Calculated properties

1. orthorhombic Cu2GeTe2Se [Cmc21, orthorhombic]: r²SCAN+rVV10 volume per atom 24.6 Å^3/atom
2. monoclinic Zn2Pt5Pd4 [C2/m, monoclinic]: r2SCAN electronic density of states at the Fermi level N(EF) 1.10 per eV per atom
3. orthorhombic MnY4Ge8 [Pmm2, orthorhombic]: r2SCAN largest spin magnetic moment in an atom-centered sphere 3.28 μB
4. monoclinic Al8ZnIr2 [C2/m, monoclinic]: r2SCAN mean Bader charge on iridium atoms -5.25 e, mean Bader charge on zinc atoms -1.20 e, mean Bader charge on aluminum atoms 1.54 e